Computed values

HISS predicts that substitutional nitrogen (N_O) with additional fluorine near the a-Al₂O₃/a-InGaZnO₄ heterointerface (depth in a-InGaZnO₄ = 6.5 Å, relative to interface 1) (remark: one site in one model; a metastable level in HSE06; the glass itself may hold the carrier; includes a wider rearrangement of the stack; an unsure charge correction; its depth differs with its charge; the same calculation in HSE06 missed its lab check) has a +6/+5 trap level above the valence band edge of amorphous InGaZnO₄ of 2.65 eV.